{"compound": "NiPd", "space_group": "R3̄m", "system": "-1.5% strain along [112̄0], no Poisson relaxation", "method": "SevenNet-l3i5 (machine-learned potential)", "E(ε) − E(0) [meV/atom]": 2.581, "axial stress under uniaxial loading (tensile positive) [GPa]": -4.203}
{"compound": "LiAuSn2", "space_group": "P-3m1", "system": "-1.5% uniaxial strain along [0001], other dimensions held", "method": "TPSS", "remark": "doubtful", "E(ε) − E(0) [meV/atom]": 0.852}
{"compound": "ilmenite TiFeO3", "space_group": "R-3", "system": "+1.2% biaxial strain in the (0001) plane", "method": "MACE-MPA-0 (machine-learned potential)", "E(ε) − E(0) [meV/atom]": 2.870, "direction-averaged in-plane stress σip (positive for tension) [GPa]": 3.418}
{"compound": "MoSTe", "space_group": "R3m", "system": "uniaxially strained by -1% along [11̄00]", "method": "PET-OMat-S+D3(BJ) (machine-learned potential)", "E(ε) − E(0) [meV/atom]": 0.977, "axial stress under uniaxial loading (tensile positive) [GPa]": -1.739}